DFT results

r2SCAN+rVV10 gives the reaction Si-N + NH3 → Si-NH2 + H-N of one molecule with one Si-N bond in amorphous Hf2Si2O5N2 (at one 1.78 Å bond picked for a low transition state and for a low product, with the attacked Si bonded to 3 O and 1 N, and the leaving N to 3 Si at angles of 116° and 120° to the bond) (remark: a learned potential made the glass; rough, as the saddle's unstable mode wasn't resolved) a zero-point energy correction to the transition-state energy relative to the free gas and the empty glass of 0.16 eV. RPBE on r2SCAN geometries gives Sc-site La in scandium trialuminide (Pm-3m, cubic) (rich conditions defined by equilibrium with the elemental solids or by vacancy formation energies falling to zero, other intermetallic or compound phases disregarded) (remark: not checked against measurements) a defect formation energy of dissolved La, Al-rich chemical potentials, bulk La reference of -0.68 eV and a defect formation energy of dissolved La, Sc-rich chemical potentials, bulk La reference of 1.07 eV. HSE06 on r2SCAN geometries predicts that an O atom (bonded to 3 In and 1 Zn; 3.97 Å from the defect) at interstitial H (charge -1; as a hydroxyl; nearest metals Zn at 2.2 Å, In at 2.4 Å, In at 2.6 Å, In at 2.7 Å and Ga at 3.0 Å) in amorphous InGaZnO_x (In/Ga/Zn molar ratio 3/1/2) (remark: such values missed their lab check; a learned potential made the glass; metals trap two of the electrons, and in HSE06 such forms are almost never as stable as charge +1; the sign means little, as η is near 1) has a nuclear quadrupole coupling constant C_Q of ¹⁷O of 1.89 MHz. LDA predicts that Al+V co-substituted HfO2 with the tetragonal P42/nmc structure (cation-site fractions: 3.12% Al, 3.12% V) (no applied stress, one SQS realization with cell contents Hf30AlVO64) (remark: not checked against measurements; the tetragonal cell is distorted, and is tetragonal only on average) has a tr(ε∞)/3 of 5.23. HSE06 gives a single Si vacancy in the near-interface region of Si4O5N2 on (001)-oriented Si (on the Si side, 1.8 Å from interface 2, site with 4 Si nearest neighbors, Fermi level at the Si valence band maximum, Si reservoir) (remark: one site in one model; includes a wider rearrangement of the stack; not converged with the cell's size; not checked against measurements) a ΔHf (q = +1) of 3.44 eV, a ΔHf (q = -1) of 4.13 eV and a ΔHf (q = -2) of 5.38 eV. harmonic transition-state theory on rev-vdW-DF2 predicts that the reaction Ir(MeCp)(chd)* + O* → Ir(MeCp)* + cyclo[CH(O)CHCH2CH2CHCH]* on Ir(111) (chd: 1,3-cyclohexadiene) (remark: this method missed its lab check on barriers; the path may rise further; only an estimate, as no saddle converged) has a log10 of the site-normalized forward rate constant in s⁻¹ at unit coverages, 200 °C of 2.6, a log10 of the site-normalized forward rate constant in s⁻¹ at unit coverages, 300 °C of 4.5, a log10 of the site-normalized forward rate constant in s⁻¹ at unit coverages, 400 °C of 5.9 and a log10 of the reverse rate constant in s⁻¹ at 300 °C, per site at unit coverages of -17.5. RPBE on r2SCAN geometries predicts that amorphous Ta2N with one Ta atom replaced by Li (unweighted average over sites) (remark: not checked against measurements; a learned potential made the glass) has a substitution energy relative to bulk Li and bulk Ta of 0.32 eV. LAK + Boltzmann transport with a constant mean free path gives Y3Ni6Ga2 (Im-3m) (r2SCAN structure) (remark: the same calculation in r2SCAN missed its lab check) an apparent carrier concentration from the magnitude of the mean Hall coefficient at 295 K of 35.3 ×10²² cm⁻³ and a 295 K Hall mobility per nm of MFP of 0.0669 cm²/Vs.